monoclinic Ba$_{4}$AlInSn$_{2}$Bi$_{2}$ [#6] by r²SCAN (remark: doubtful: it includes the strain energy of another functional's geometry) → formation energy -0.77 eV/atom
Pb2CdSSe2 [I4mm] by r²SCAN → formation energy -0.65 eV/atom